Crystal  System  Method  Remark  Zr 3d5/2 core-level binding energy (CLBE, from the surface's pre-adsorption vacuum level, aligned to one measured peak) [eV]
hydroxylated anatase TiO2(001), with 4.7 terminal OH per nm²  Zr atom (in Cl3Zr; bonded to 3 Cl, and to 2 O of the surface) of the adsorbed product of the step O-H* + ZrCl4 → O-ZrCl3* + HCl, coverage 0.78 per nm²  HSE06 ΔSCF on r2SCAN+rVV10 geometries  its lab check passed, but had no case like this; the real surface's full reconstruction is left out; its calibration, in a metal, may not carry over; the product may have lower forms; less sure for a transition metal in a compound  187.71
hydroxylated monoclinic ZrO2(-111), with 4.5 bridging OH per nm²  surface Zr atom (bonded to 6 O, and to N of the adsorbate; 1.4 Å below the adsorbate-free surface's top heavy atom; one of 2 alike) beside intact adsorbed Ti(NMe2)4, coverage 0.75 per nm²  r2SCAN ΔSCF on r2SCAN+rVV10 geometries  its lab check passed, but had no case like this; its calibration, in a metal, may not carry over; a bond of the surface opens; less sure for a transition metal in a compound  185.82
clean monoclinic HfO$_2$($\bar{1}$11) slab  Zr atom (bonded to 4 N, and to 2 O of the surface) of intact adsorbed Zr(NMe2)4, coverage 0.76 per nm²  HSE06 ΔSCF on r2SCAN+rVV10 geometries  its lab check passed, but had no case like this; its calibration, in a metal, may not carry over; less sure for a transition metal in a compound  185.77